Calculated properties

| Crystal | Symmetry | Case | Method | Result |
|---|---|---|---|---|
| melilite-type Eu2MnSi2O7 | - | - | r²SCAN | density 5.17 g/cm³; energy above competing phases -15 meV/atom; cohesive energy 6.07 eV/atom |
| Cd2 Mg2 Pd1 | I4/mmm, tetragonal | (0 0 1) face | r²SCAN | work function 3.43 eV |